crystal  case  functional  remark  result
TiCl4* dissociation to TiCl3* + Cl* on the TiN(100) surface exposing both N and Ti  -  r²SCAN+rVV10//rev-vdW-DF2  the same calculation in rev-vdW-DF2 missed its lab check  ETS − EIS, with the adsorbed reactant as initial state 1.30 eV; transition-state energy relative to the gas-phase reactant -3.08 eV
the reaction MoOCl2* → MoCl2* + O* on Mo/Si-terminated tetragonal MoSi2(110)  -  r²SCAN+rVV10//rev-vdW-DF2  the same calculation in rev-vdW-DF2 missed its lab check  ETS − EIS, with the adsorbed reactant as initial state 0.75 eV
the reaction MoO2* → MoO* + O* on Mo/N-terminated β-Mo2N(001)  -  optB88-vdW//rev-vdW-DF2  the same calculation in rev-vdW-DF2 missed its lab check  ETS − EIS, with the adsorbed reactant as initial state 1.82 eV
dissociation of adsorbed SiF2I2 into SiFI2* and F* on Si-terminated t-WSi2(112) (tetragonal)  -  RPBE//rev-vdW-DF2  a lower path, on which other bonds change too, may exist; the reactant is unbound in this method, so this means little  ETS − EIS, with the adsorbed reactant as initial state 1.11 eV
transformation of surface-bound Hf(NH)I into surface-bound Hf(HI)N on the hafnium/nitrogen-terminated (100) face of HfN  -  r²SCAN+rVV10//rev-vdW-DF2  the same calculation in rev-vdW-DF2 missed its lab check; the program warned about an electronic state  ETS − EIS, with the adsorbed reactant as initial state 3.64 eV
CH3O(ads) → HCHO(ads) + H(ads) on the Ni(111) surface  -  r²SCAN+rVV10//rev-vdW-DF2  the same calculation in rev-vdW-DF2 missed its lab check  ETS − EIS, with the adsorbed reactant as initial state 1.00 eV
CH3CO* fragmentation step giving CH3* + CO* on an Rh(211) slab  -  r²SCAN+rVV10//rev-vdW-DF2  the same calculation in rev-vdW-DF2 missed its lab check; the slab's lower magnetic state isn't used  ETS − EIS, with the adsorbed reactant as initial state 0.79 eV
reaction MoHCp(CO)2* → MoCp(CO)2* + H* on Mo(110)  -  rev-vdW-DF2  this method missed its lab check  ETS − EIS, with the adsorbed reactant as initial state 0.06 eV
the reaction Ir(C2H4)2(acac)* → Ir(CH3C(O)CC(CH3)O)(C2H4)2* + H* on Ir(111)  acac: acetylacetonate  r²SCAN+rVV10//rev-vdW-DF2  the same calculation in rev-vdW-DF2 missed its lab check; it probably has a faster way to split  ETS − EIS, with the adsorbed reactant as initial state 0.67 eV; transition-state energy relative to the gas-phase reactant -2.38 eV
reaction Ni(acac)* → Ni(CH3C(O)CC(CH3)O)* + H* on Al/Ni-terminated NiAl(110)  acac: acetylacetonate  RPBE//rev-vdW-DF2  the barrier may be too low, as DFT didn't follow the whole path  ETS − EIS, with the adsorbed reactant as initial state 1.14 eV
the reaction SiF3* → SiF2* + F* on Si-terminated NbSi2(10-12)  -  optB88-vdW//rev-vdW-DF2  the same calculation in rev-vdW-DF2 missed its lab check; the top lies below the separated reactants or products  ETS − EIS, with the adsorbed reactant as initial state 0.24 eV
CH3NC(CH3)O(ads) → CH3NC(CH2)O(ads) + H(ads) on the Ru(10-11) surface  -  RPBE//rev-vdW-DF2  -  ETS − EIS, with the adsorbed reactant as initial state 0.61 eV
AlBrCl3(a) → AlCl3(a) + Br(a) on the Al-terminated (110) face of Al3Ta  -  RPBE//rev-vdW-DF2  -  ETS − EIS, with the adsorbed reactant as initial state 0.01 eV
CH2C(CH2)NH(ads) → CH2C(CH2)N(ads) + H(ads) on the Cu(111) surface  -  RPBE//rev-vdW-DF2  -  ETS − EIS, with the adsorbed reactant as initial state 1.69 eV
the reaction CH3C(CH)N* → CH2C(CH)N* + H* on Si-terminated CoSi2(111)  -  RPBE//rev-vdW-DF2  -  ETS − EIS, with the adsorbed reactant as initial state 1.32 eV
the reaction HCO* → CH* + O* on Co(0001)  -  rev-vdW-DF2  this method missed its lab check  ETS − EIS, with the adsorbed reactant as initial state 0.65 eV
AlH(CH3)* → Al(CH3)* + H* on the Al-terminated θ-CuAl2(001) surface  -  rev-vdW-DF2  this method missed its lab check; the surface itself rearranges  ETS − EIS, with the adsorbed reactant as initial state 0.50 eV
elementary step cyclo[CH2CH2CH2CH2CH2CH2CHCH]* → cyclo[CH2CH2CH2CHCH2CH2CHCH]* + H* over Si-terminated PtSi(011) (lattice parameters b < a < c)  -  RPBE//rev-vdW-DF2  -  ETS − EIS, with the adsorbed reactant as initial state 2.69 eV; transition-state energy relative to the gas-phase reactant 1.76 eV
decomposition of surface-bound Al(CH3CH(CH2)CH3)(Me-amd) to adsorbed Al(CH3CH(CH2)CH3) and adsorbed N,N'-dimethylacetamidinate on the Al/Sc-terminated (111) face of Al3Sc  Me-amd: N,N'-dimethylacetamidinate  r²SCAN+rVV10//rev-vdW-DF2  the same calculation in rev-vdW-DF2 missed its lab check; DFT didn't follow the whole path  ETS − EIS, with the adsorbed reactant as initial state 0.43 eV
SiBrI(a) → SiI(a) + Br(a) on the Si-terminated (110) face of Mo3Si  -  r²SCAN+rVV10//rev-vdW-DF2  the same calculation in rev-vdW-DF2 missed its lab check  ETS − EIS, with the adsorbed reactant as initial state 0.40 eV
reaction Ti(N(CH3)2)Cl* → TiCl* + N(CH3)2* on Si-terminated C49-TiSi2(021) (axes a < c < b)  -  RPBE//rev-vdW-DF2  the top lies below the separated reactants or products  ETS − EIS, with the adsorbed reactant as initial state -0.02 eV
cyclo[CH(SiCl3)CHCHCHCH](ads) → C5H5(ads) + SiCl3(ads) over Co/Si-terminated CoSi (100)  -  RPBE//rev-vdW-DF2  -  ETS − EIS, with the adsorbed reactant as initial state 1.50 eV; transition-state energy relative to the gas-phase reactant 1.48 eV
CH2NH* → CH2* + NH* on Ru/Si-terminated RuSi(110) with the CsCl structure  -  rev-vdW-DF2  this method missed its lab check  ETS − EIS, with the adsorbed reactant as initial state 1.44 eV; transition-state energy relative to the gas-phase reactant 0.18 eV
SiH3N(CH3)2* dissociation to SiH2N(CH3)2* + H* over Si-terminated HfSi(210) (lattice constants b < c < a)  -  r²SCAN+rVV10//rev-vdW-DF2  the same calculation in rev-vdW-DF2 missed its lab check  ETS − EIS, with the adsorbed reactant as initial state 0.13 eV; transition-state energy relative to the gas-phase reactant -1.77 eV
detachment of the N,N'-dimethylacetamidinate ligand from Al(Me-amd)Cl* to form AlCl* + Me-amd* on IrAl(110) with a mixed Al–Ir top layer  Me-amd: N,N'-dimethylacetamidinate  optB88-vdW//rev-vdW-DF2  the same calculation in rev-vdW-DF2 missed its lab check  ETS − EIS, with the adsorbed reactant as initial state 0.32 eV
decomposition Al(CH3)2ClF* → Al(CH3)2Cl* + F* over Al-terminated γ-TiAl(110)  -  r²SCAN+rVV10//rev-vdW-DF2  the same calculation in rev-vdW-DF2 missed its lab check; the slab's lower magnetic state isn't used  ETS − EIS, with the adsorbed reactant as initial state 1.32 eV
elementary reaction Ru(CH3C(CH2)CH3)Cl(CO)3* → RuCl(CO)3* + CH3C(CH2)CH3* on the Al termination of RuAl(100)  -  rev-vdW-DF2  this method missed its lab check; only an estimate, as no saddle converged  ETS − EIS, with the adsorbed reactant as initial state 0.30 eV
SiH2Cl2* ⟶ SiHCl2* + H* at the Si-terminated (011) facet of IrSi (lattice constants b < a < c)  -  RPBE//rev-vdW-DF2  the reactant is unbound in this method, so this means little  ETS − EIS, with the adsorbed reactant as initial state 0.13 eV
the reaction Co(EtCp)* → Co(cyclo[C(CHCH3)CHCHCHCH])* + H* on Al/Co-terminated CoAl(110)  -  r²SCAN+rVV10//rev-vdW-DF2  the same calculation in rev-vdW-DF2 missed its lab check; the energy of spin polarization is rev-vdW-DF2's; the program warned about an electronic state; the slab's lower magnetic state isn't used  ETS − EIS, with the adsorbed reactant as initial state 0.74 eV
reaction CH3N(a) → CH2N(a) + H(a) on δ-Ni2Si(100), Ni termination, b < a < c axis convention  -  RPBE//rev-vdW-DF2  -  ETS − EIS, with the adsorbed reactant as initial state 0.83 eV
reaction SiHCl2* → SiCl2* + H* on Si-terminated ZrSi2(021) (axes c < a < b)  -  optB88-vdW//rev-vdW-DF2  the same calculation in rev-vdW-DF2 missed its lab check; the barrier may be too low, as DFT didn't follow the whole path  ETS − EIS, with the adsorbed reactant as initial state 0.53 eV
splitting of surface-bound HCN into surface-bound CH and one nitrogen adatom on the nickel/silicon-terminated (010) face of NiSi (b the shortest axis, c the longest)  -  rev-vdW-DF2  this method missed its lab check  ETS − EIS, with the adsorbed reactant as initial state 1.07 eV; transition-state energy relative to the gas-phase reactant -0.70 eV